According to rev-vdW-DF2, the reaction Cu(iPr-amd)* + H* → Cu* + HiPr-amd* on Al/Cu-terminated η2-CuAl(001) (axes b < c < a) (HiPr-amd: N,N'-diisopropylacetamidine, iPr-amd: N,N'-diisopropylacetamidinate) has a r(Cu···N) of the scissile bond in the transition structure of 2.07 Å, a N-H bond length in the transition state (forming bond) of 1.41 Å, a modulus of the imaginary harmonic frequency of the transition structure on a rigid slab of 1207 cm^-1, a q_Bader(ads) at the TS of -0.98 e and a ZPE difference between transition state and initial state of -0.04 eV.

According to rev-vdW-DF2, the reaction Cu(Me-amd)* → Cu* + Me-amd* on Al-terminated θ-CuAl2(001) precovered with 16.4 H per nm² (1.46 nm² cell, Me-amd: N,N'-dimethylacetamidinate) (remark: the saddle has no imaginary mode on a rigid slab; the surface itself rearranges; the layer rearranges into a higher form than its reference, and a lower one may exist; the search may have missed a lower arrangement of the layer; may include a further rebuilding of the surface) has a r(Cu···N) of the scissile bond in the transition structure of 3.51 Å, a q_Bader(ads) at the TS of -0.72 e and a ZPE difference between transition state and initial state of -0.01 eV.